Q: What does PBE0-D3(BJ)//ωB97X-D3(BJ) give for the gas-phase dissociative ionization e⁻ + TiHF2 → TiF2⁺ + H + 2 e⁻ (remark: not checked against measurements)?
A: The thermodynamic threshold energy at 0 K is 10.55 eV.

Q: What does RPBE//r²SCAN+rVV10 give for the reaction O-H* + SiMe3(NMe2) → O-SiMe3* + HNMe2 (first ligand exchange) on hydroxylated hexagonal La2O3(0001) at a coverage of 10.0 OH per nm² (cell cross-section 1.20 nm² parallel to the surface) (remark: r2SCAN+rVV10 missed its lab check on barriers; a higher saddle may lie on the way)?
A: The activation energy from the adsorbed state is 1.43 eV, the ΔE‡ measured from the infinitely separated reactants is 1.69 eV, the E_a,rev (from adsorbed products) is 2.20 eV and the overall kinetic barrier for reaction and desorption (largest cumulative climb between any state and a later one) is 1.69 eV.

Task: estimate the r²SCAN result for Cl on O's site in amorphous InGaZnO4 (cooled at 3 K/ps) (charge -1, as a chloride ion, with two electrons trapped near it, with Cl bonded to Ga at 2.50 Å, In at 2.52 Å, Zn at 2.53 Å, In at 2.73 Å) (remark: a learned potential made the glass).
Answer: harmonic frequency of the defect's highest localized mode with the host clamped 267 cm^-1 and Bader charge of that Cl -0.63 e

Q: What does ωB97M-V with measured sublimation enthalpies give for the reaction Ru(acac)3(g) + 9 HCOOH(g) → Ru(s) + 24 CO(g) + 39/2 H2(g) (acac: acetylacetonate) (remark: this method missed its lab check)?
A: The 298 K reaction enthalpy is 19.95 eV.

Task: estimate the r²SCAN result for a Ga atom (bonded to 4 O; 3.49 Å from the defect) at an O vacancy (charge +2; the missing O was bonded to 1 In, 1 Ga and 1 Zn; nearest metals Zn at 2.1 Å, Ga at 2.7 Å, In at 2.9 Å, Zn at 3.4 Å and Ga at 3.5 Å) in amorphous mixed oxide of indium, gallium and zinc in the atomic proportions 1:2:1 (remark: such values missed their lab check; a learned potential made the glass; includes a lasting rearrangement of the glass).
Answer: ⁷¹Ga NMR quadrupolar coupling parameter C_Q 9.8 MHz and EFG tensor asymmetry 0.65

Q: What does LDA on r²SCAN+rVV10 geometries give for the VN(110)/w-AlN(0001)/VN(110) heterostructure under short-circuit boundary conditions (single-domain slab with 8 cation planes, VN in the NaCl structure strained to fit it, atomically abrupt interfaces) (remark: not checked against measurements; the electrode is strained by up to 7.3%; an electrode reconstructed)?
A: The through-thickness electric field in the film (positive along P, negative against it) is -2.6 MV/cm.

Q: What does rev-vdW-DF2 give for a 4-atom Ru cluster on monolayer h-BN (lowest form found, unreacted with the surface) (remark: the same calculation in r2SCAN+rVV10 missed its lab check)?
A: The per-atom dissociation energy of the supported cluster into isolated adatoms is 2.32 eV, the detachment energy of one atom to an isolated adatom is 3.58 eV, the E/atom above the bulk metal is 3.65 eV, the energy released per atom on forming the adsorbed cluster from free gas-phase atoms (positive if exothermic) is 3.51 eV and the E_2 + E_2 − E_N (adsorbed clusters, N the total number of atoms) is 4.19 eV.

Q: What does one-shot HSE06 on r²SCAN+rVV10 orbitals and geometries give for an m-HfO2 (111) slab in vacuum (P21/c, 5 cation layers) (under -1.5% biaxial strain, clean surfaces) (remark: not checked against measurements; the k-mesh can miss a band edge)?
A: The EA (bulk band edge, mean of both faces) is 2.36 eV.